r2SCAN+rVV10 gives a C atom (in C2H6N; bonded to 3 H and N; one of 2 alike) of the adsorbed product of the step Hf(NMe2)4 → Hf(NMe2)3* + NMe2* on W(110), with half a layer of O in threefold hollows (2×1) (coverage 0.88 per nm²) (remark: the product may have lower forms) a shortest bond length C-H of 1.09 Å, a longest bond length C-H of 1.10 Å, a bond length C-N of 1.48 Å and a height above the adsorbate-free surface's top heavy atom of 1.7 Å.

DFT-HSE06 predicts that the complex formed by Ca on the Al site and Hf on the Al site (Ca_{Al}–Hf_{Al}) in 2H-aluminum nitride (charge -1, spin 1/2, about C1 symmetry, nucleus: Al with 4 N at 1.87 to 1.90 Å, 5.33 Å from the atom with the most spin) (remark: the isotropic part lacks core polarization) has a principal ²⁷Al hyperfine value (smallest in size) of 29.1 MHz, a principal ²⁷Al hyperfine value (middle in size) of 29.1 MHz and a principal ²⁷Al hyperfine value (largest in size) of 32.8 MHz.

LAK on r2SCAN geometries predicts that AlP:O (F-43m, [O] = 1.5×10²¹ cm⁻³, 6.25% of the P sublattice) (non-SOC calculation, ordered array of charge-neutral dopants, undoped r2SCAN cell parameters, dopant point group 3m) (remark: not checked against measurements; one dopant per cell can't show mixed charge states) has a number of free carriers per dopant in the host's bands of 0.00.

RPBE predicts that diffusion of the pair of substitutional W and a vacancy on Al sites along the (112)[1-10] symmetric tilt grain boundary in θ-CuAl2 (remark: not checked against measurements; the defect's lowest form includes an antisite, and might come apart; a path might leave an antisite behind; may depend on the cell's width; a lower path may exist) has a migration barrier (along [1-10]) of 2.09 eV, a migration barrier (along [11-1]) of 2.09 eV, a migration barrier in the easiest direction minus the bulk's of 1.03 eV and a migration barrier in the easiest direction minus the bulk's, plus the segregation energy of -0.24 eV.

r2SCAN ΔSCF on HSE06 geometries gives an N atom (bonded to 2 Si at 1.72 to 1.77 Å and 1 Ga at 1.96 Å; 0.0 Å from the defect's centre; 1.3 Å into the amorphous Si3N4 from the interface at the metal face (0001) of Al0.25Ga0.75N) at an N dangling bond (backed by two Si and one Ga) (charge -1; 1.3 Å into the amorphous Si3N4 from the interface at the metal face (0001) of Al0.25Ga0.75N) in a stack of Al0.25Ga0.75N/Si3N4 heterostructure formed on the polar surfaces of Al0.25Ga0.75N (remark: atoms' shifts narrowly missed their lab check; one small model of the interface; includes this model's interface dipole) a core-level N 1s binding-energy shift (relative to the mean line inside the Al0.25Ga0.75N without the defect) of -0.70 eV.

DFT-HSE06 predicts that the complex formed by Ti on the Si site and interstitial F (Ti_{Si}–F_{i}) in 4H-silicon carbide in No. 186 (most stable configuration of each charge state) (remark: its two charges lie on unlike sites or axes; not checked against measurements) has a transition level above the valence band top at a hydrostatic volume change of -1.5% (+1/-1) of 1.241 eV, a transition level above the valence band top at a hydrostatic volume change of +1.5% (+1/-1) of 1.263 eV, a transition level above the valence band top at -2% biaxial strain in the (001) plane (+1/-1) of 1.241 eV, a transition level above the valence band top at +2% biaxial strain in the (001) plane (+1/-1) of 1.073 eV, a transition level above the valence band top at -1% strain under uniaxial stress along [100] in the most favourable orientation (+1/-1) of 1.198 eV and a transition level above the valence band top at +1% strain under uniaxial stress along [100] in the most favourable orientation (+1/-1) of 1.200 eV.

DFT (LDA) gives BeO:Zn (50 cat%), layered hexagonal structure with the layers fixed flat (stress-free, Be24Zn24O48 SQS supercell, one configuration) (remark: the same calculation in HSE06 missed its lab check) a calculated band gap (counting any defect levels) of 2.46 eV.

r2SCAN on HSE06 geometries predicts that the complex formed by S on the P site and a Ga vacancy (S_{P}–V_{Ga}) in cubic gallium(III) phosphide (charge 0, spin 1, about C3v symmetry, nucleus: S with 3 Ga at 2.35 Å, part of the defect, 3.81 Å from the atom with the most spin) (remark: the isotropic part lacks core polarization) has an isotropic ³³S hyperfine coupling a of -0.87 MHz and an axial ³³S hyperfine coupling b (A∥ = a + 2b) of -0.06 MHz.